r2SCAN+rVV10 run on PtSi2As4 in P21/c finished: volume = 19.8 Å³ per atom
r2SCAN+U run on F6NbTi in P-1, No. 2 finished: bulk modulus = 8 GPa